{"compound": "TaN", "space_group": "P-6m2", "system": "free-standing 1.3 nm thick (0001) film, 9 atomic layers, both faces Ta-terminated, with 6.7 O atoms/nm² adsorbed in an ordered layer on the top face", "method": "PBEsol on rescaled r2SCAN geometries", "remark": "not checked against measurements", "surface binding energy per adsorbed O atom with respect to ½ O2 (negative if favourable, not ZPE-corrected) [eV]": -5.55}
{"compound": "monoclinic (P21/c) ZrO2 with Mg on 3.12% of the cation sites, compensating vacancies on 1.56% of the O sites and uncompensated vacancies on 3.12% of the O sites", "system": "stress-free, one quasi-random Zr31MgO61 cell", "method": "DFT (LDA)", "remark": "not checked against measurements", "mean static relative permittivity at constant strain": 19.8, "one third of the trace of the optical dielectric tensor": 6.08, "smallest principal component of the clamped static dielectric tensor": 16.5, "intermediate principal component of the static permittivity tensor (clamped)": 20.7, "highest principal static k value at fixed strain": 22.1}
{"compound": "amorphous In-Ga-Zn-O (In:Ga:Zn = 3:1:1)", "system": "O atom (bonded to 3 In; 2.93 Å from the defect) at an O vacancy with one H 3.9 Å away (charge +1; as H on metal; the missing O was bonded to 1 In and 3 Zn; the metals nearest to the vacant site are Zn at 2.0 Å, Zn at 2.1 Å, Zn at 2.4 Å, In at 2.5 Å and In at 3.0 Å)", "method": "DFT-r2SCAN", "remark": "such values missed their lab check; a learned potential made the glass", "¹⁷O C_Q [MHz]": 4.72, "electric-field-gradient (EFG) asymmetry η": 0.46}
{"compound": "Ga-Zn-O in the amorphous phase (Ga:Zn at. ratio 1:1)", "system": "O atom (bonded to 1 Ga and 2 Zn; 3.20 Å from the defect) at interstitial H (charge -1; as a hydroxyl; nearest metals Zn at 2.3 Å, Zn at 2.5 Å, Zn at 2.6 Å, Zn at 2.6 Å and Ga at 2.8 Å)", "method": "DFT-r2SCAN", "remark": "not checked against measurements; a learned potential made the glass; metals trap two of the electrons; without the cell's charged background, about 0.2 eV higher per unit of positive charge; with the core hole its sign may differ", "initial-state contribution to the O 1s binding energy shift from the average over O atoms in the defect-free film [eV]": -0.23, "initial-state chemical shift of the O 1s XPS binding energy from the same atom's defect-free value [eV]": 0.08}
{"compound": "Ge-O bond scission in GeF3-OSi(OH)3 (Ge silicate cluster model) by aqueous HF in the presence of H3O⁺", "system": "associative mechanism, 3 additional explicit waters, preformed etchant complex at 1 mol/L", "method": "LC-ωPBE-D3(BJ)/SMD//B3LYP-D4", "remark": "this method missed its lab check; in ωB97M-V/SMD it lies below a neighboring minimum, so is no barrier from that side", "free energy of the H-transfer transition state TS4 relative to the isolated reactants at 25 °C [kJ mol⁻¹]": -11.4}
{"compound": "Hf0.5Zr0.5O2, tetragonal, S.G. P42/nmc, cation sites 6.25% La and 6.25% Ta", "system": "polar-phase (001) in-plane lattice, ε∥ = 0%, this phase in its lowest-energy epitaxial orientation, single quasirandom Hf14Zr14La2Ta2O64 supercell", "method": "HSE06 on r2SCAN+rVV10 geometries", "remark": "the same calculation in r2SCAN+rVV10 missed its lab check; the tetragonal cell is distorted, and is tetragonal only on average", "ΔE relative to the polar Pca2_1 film [meV per formula unit]": 26.7}
{"compound": "the transition state of the gas-phase ligand exchange GeH2(CH2CH3)2 + Zn(C2H5)2 → GeH(CH2CH3)3 + ZnH(C2H5)", "system": "singlet path", "method": "ωB97X-D3(BJ)", "interatomic distance R(Ge-H) of the cleaving bond [Å]": 1.91, "MBO(Ge–H) for the breaking bond": 0.27, "interatomic distance R(Zn-C) of the cleaving bond [Å]": 2.14, "MBO(Zn–C) for the breaking bond": 0.55, "length of the forming Ge–C bond [Å]": 2.43, "Ge–C Mayer bond order (forming bond)": 0.43}
{"compound": "clean AlN(10-10) surface", "system": "ordered monolayer of the thiol C2H6S (R-SH → RS* + H*, R = ethyl, H* on a surface anion), Γ = 4.32 molecules nm⁻², 2/cell", "method": "BEEF-vdW on rev-vdW-DF2 geometries", "remark": "not checked against measurements", "grafting energy per molecule from the vapour onto the ungrafted surface (favourable when negative) [eV]": -2.79}
{"compound": "(2×1) reconstruction of clean Si(001)", "system": "band of the symmetric Si-Cl stretch of Cl bonded to Si (mixed with the motion of the slab's own bonds; Ge-Si stretch of Si bonded to three Cl and Ge; the lower in wavenumber of 2 such; one mode per cell) at the reacting site after the step SiHCl3(g) → SiCl3* + H* (at the two atoms of one dimer (bare Si and bare Ge)), in-plane cell area of 2.4 nm²", "method": "rev-vdW-DF2", "remark": "the product may have lower forms; less sure, as it couples to atoms that were held", "harmonic frequency ω [1/cm]": 294}
{"compound": "amorphous In-Ga-Zn oxide (In:Ga:Zn = 2:1:1)", "system": "In atom (with a share of the trapped electrons; neighbours O at 2.14, 2.17, 2.21 and 2.39 Å; H at 2.30 Å; nearest metal Zn at 2.88 Å; 1.89 Å from the defect) at an O vacancy with one H 2.6 Å away (charge -1; as H on metal; the missing O was bonded to 2 In and 2 Zn; the metals nearest to the vacant site are Zn at 1.6 Å, In at 1.9 Å, In at 2.1 Å, Zn at 2.5 Å and Zn at 3.5 Å)", "method": "HSE06 ΔSCF on r2SCAN geometries", "remark": "not checked against measurements; a learned potential made the glass; metals trap two of the electrons, and in HSE06 such forms are almost never as stable as charge +1; without the cell's charged background, about 0.2 eV higher per unit of positive charge", "In 3d core-level binding energy shift relative to the In average in the defect-free film [eV]": 0.02}
{"compound": "otherwise H-covered diamond(111)", "system": "reaction F* + H* → HF(g) (recombinative desorption) at two neighbouring top atoms (C-F and C-H), in-plane supercell area of 0.88 nm²", "method": "r2SCAN+rVV10", "remark": "a structure isn't fully relaxed; its k-points omit Γ, so the gap may be too wide", "position of the slab's highest filled level on the vacuum scale following the reaction and release of any volatile product [eV]": -3.99, "energy of the slab's lowest unoccupied state relative to the vacuum level after reaction and removal of any gas-phase product [eV]": -1.89}
{"compound": "Si on Ta's site in a stack of amorphous Ta2O5 between TiN(001) electrodes with 5.2 more O per nm²", "system": "2.7 Å from the outermost electrode layer at interface 1, site with 1 N + 6 O nearest neighbours, areal density 8.6×10¹³ cm⁻²", "method": "DFT-PBEsol", "remark": "one site in one model; not checked against measurements", "formation energy at the electrode's Fermi level (against Si and bcc Ta) [eV]": 1.70}
{"compound": "NH3 adsorbates on θ-CuAl2(101) with Al/Cu termination", "system": "in-plane cell area 1.41 nm²", "method": "rev-vdW-DF2", "work function for an areal density of 5.7 adsorbates per nm² [eV]": 2.17, "Bader net charge per adsorbed species (mean) at 5.7/nm² [e]": -0.21, "work function for an areal density of 6.4 adsorbates per nm² [eV]": 2.19, "Bader net charge per adsorbed species (mean) at 6.4/nm² [e]": -0.22}
{"compound": "interstitially incorporated Bi in amorphous Ni55W45", "system": "largest interstitial voids as initial sites, relaxed, arithmetic mean over sites", "method": "RPBE on r2SCAN geometries", "remark": "not checked against measurements; a learned potential made the glass", "solution energy relative to bulk Bi [eV]": 2.22}
{"compound": "monoclinic zirconium oxide", "space_group": "P2_1/c", "system": "Cl_O-Nb_Zr pair, charge +1, spin 1/2, on the O site with 3 Zr at a mean 2.09 Å, about C1 symmetry, nucleus: Nb with 6 O at 2.03 to 2.20 Å and 1 Cl at 2.37 Å, part of the defect and with the most spin", "method": "DFT-HSE06", "remark": "transition-metal guests' couplings missed their lab check; much of the isotropic part may be the PAW potential's error; the PAW potential put a test molecule's isotropic part far off; the orbital term is left out, and may be large", "A_iso(⁹³Nb) [MHz]": -249}
{"compound": "vacancy-compensated layered hexagonal GaN (buckling fixed at zero, 18.8 cation% Mg, 6.25% of N sites vacant)", "system": "0 GPa, Ga39Mg9N45 quasirandom supercell, single configuration", "method": "DFT (LDA)", "remark": "not checked against measurements; a structure has almost no gap, so the k-mesh may be too coarse", "energy above the wurtzite phase [meV per formula unit]": 311.9}
{"compound": "OH/NH-terminated β-Si3N4(0001) (6.0 OH/nm², 6.0 NH/nm²)", "system": "etch step (*N)2(*NH)Si(OH) + HF(g) + NH3(g) → (*N)(*NH)SiF(OH) + *NH + NH3(g) (HF breaking the Si-N back bond (to *N), with NH3 as the proton's relay), simulation cell of 1.50 nm²", "method": "r2SCAN+rVV10", "remark": "a proton is already shared or passed in the adsorbed state; the surface is metastable, as it has a lower form", "zero-point correction ΔE_ZPE to the adsorption energy of the co-adsorbed reactant pair [eV]": 0.18}
{"compound": "the reaction SiH2Cl2* → SiHCl2* + H* on Si-terminated NiSi2(111) precovered with 1.7 PF3 per nm²", "system": "1.15 nm² cell", "method": "rev-vdW-DF2", "remark": "not checked against measurements; an adsorbed state may be short-lived", "reaction energy with each species adsorbed separately [eV]": -0.89}
{"compound": "iron monoaluminide (FeAl)", "space_group": "Pm-3m", "system": "under uniaxial tension along [110], all other stress components relaxed", "method": "DFT-r2SCAN", "remark": "a lower, probably false magnetic state was set aside; run without spin, though a magnetic state lies lower at the highest stress; past the first instability in r2SCAN", "Fe-Al bond length (most elongated bond of this type) under a tensile strain of 22.5% [Å]": 2.803, "Fe-Al bond length (most elongated bond of this type) under a tensile strain of 25% [Å]": 2.846, "Fe-Al bond length (most elongated bond of this type) under a tensile strain of 27.5% [Å]": 2.889, "Fe-Al bond length (most elongated bond of this type) under a tensile strain of 30% [Å]": 2.932, "Fe-Al bond length (most elongated bond of this type) under a tensile strain of 32.5% [Å]": 2.975}
{"compound": "hafnon (hafnium orthosilicate)", "system": "Al_Si-F_O pair, charge -1, spin 1/2, about Cs symmetry, nucleus: O with 1 Si at 1.60 Å and 2 Hf at 2.14 to 2.18 Å, 2.14 Å from the atom with the most spin", "method": "DD-PBE0 on HSE06 geometries", "remark": "this charge is never the stable one; the sign means little, as η is near 1", "¹⁷O quadrupole coupling constant [MHz]": 2.85}
{"compound": "GeH4 on GaN(0001) with the top Ga atoms 75% NH2- and 25% NH3-covered", "system": "undissociated, 0.95 molecules/nm²", "method": "RPBE-D3//r2SCAN+rVV10", "remark": "not checked against measurements; the slab has an unscreened polarization field", "E_ads (negative for stable adsorption) [eV]": -0.21}
{"compound": "Fe substituting for In, with H added, near the a-HfO2/a-In2O3 interface", "system": "a-In2O3 side of interface 1, d = 3.0 Å", "method": "DFT-r2SCAN", "remark": "one site in one model; not checked against measurements", "binding energy of H relative to interstitial H at 4.9 Å into the amorphous In2O3, positive for bound, EF at the a-In2O3 CBM [eV]": 0.21}
{"compound": "bare Cu(100)", "system": "ordered monolayer of the thiol C11H25NS (R-SH → RS* + ½ H2, R = 11-aminoundecyl), 3.94 molecules per nm², 1 per cell", "method": "BEEF-vdW on rev-vdW-DF2 geometries", "remark": "not checked against measurements", "work function of the bare surface [eV]": 4.77}
{"compound": "B–N bond cleavage in B(NH2)(OH)–NHB(NH2)2 (cluster model of BN) by aqueous H3PO4", "system": "3 extra explicit H2O, [etchant] = 1 M, associative pathway", "method": "r2SCAN-D4/SMD//B3LYP-D4", "remark": "this method missed its lab check; probably overstates the barrier, as another protonated group would leave first", "Δ‡G at 25 °C (greatest increase from the reactants or any preceding local minimum) [kJ mol⁻¹]": 41.8, "per-bond log10 TST rate (rate in s⁻¹) for 1 M etchant at T = 25 °C": 5.5}